Calculated properties

Q: What does a mean-field microkinetic model on r²SCAN+rVV10//rev-vdW-DF2 (worse than guessing on published processes) give for thermal ALD of Ir on Ir(111) from Ir(MeCp)(cod), then O2, then NH3 (doses: 10 Pa for 2 s then 100 Pa for 10 s then 100 Pa for 10 s, with 5 s purges, cod: 1,5-cyclooctadiene) (remark: this model missed its lab check; the model has no sink for the precursor's carbon, so any that stays limits growth; no sign that the precursor is stable)?
A: The highest temperature of the ALD window (scanned from 50 to 400 °C) is 400 °C.

Q: What does a mean-field microkinetic model on RPBE//rev-vdW-DF2 (worse than guessing on published processes) give for thermal ALD of Ru on Ru(0001) from Ru(CH3)Cp(CO)2, then O3 (doses: 10 Pa for 2 s then 100 Pa for 10 s, with 5 s purges) (remark: this model missed its lab check; the model has no sink for the precursor's carbon, so any that stays limits growth; no sign that the precursor is stable; near this end, etching may be this functional's error)?
A: The highest temperature of the ALD window (scanned from 50 to 400 °C) is 350 °C.

Task: estimate the a mean-field microkinetic model on r²SCAN+rVV10//rev-vdW-DF2 (worse than guessing on published processes) result for plasma-free ALD of Rh metal on Rh(111) by successive pulses of Rh(CH2CHCH2)(CO)2, O3 and H2 (doses: 10 Pa for 2 s then 100 Pa for 10 s then 100 Pa for 10 s, with 5 s purges) (remark: this model missed its lab check; the model has no sink for the precursor's carbon, so any that stays limits growth; no sign that the precursor is stable; the slab's lower magnetic state isn't used).
Answer: highest temperature of the ALD window (scanned from 50 to 400 °C) 250 °C